DFT results

| Compound | Symmetry | Theory | Work function [eV] |
|---|---|---|---|
| MoSi(2 0 1) surface | P213 | r2SCAN | 4.6 |